Calculated properties

We ran r2SCAN+SOC on p-type transport in calcite-type MgCO3 and found that its Seebeck coefficient at 600 K (doping 1e+18 per cm³) is 886 μV/K, its Seebeck coefficient at 600 K (doping 1e+19 per cm³) is 687 μV/K, its Seebeck coefficient at 600 K (doping 1e+20 per cm³) is 489 μV/K and its Seebeck coefficient at 600 K (doping 1e+21 per cm³) is 290 μV/K.

We ran r2SCAN+SOC on holes in Cu2ZnSiSe2S2 (Fmm2) and found that its highest power factor over relaxation time (300 K) is 20 ×10¹⁰ W/(m K² s), its highest power factor over relaxation time (600 K) is 50 ×10¹⁰ W/(m K² s) and its highest power factor over relaxation time (900 K) is 71 ×10¹⁰ W/(m K² s).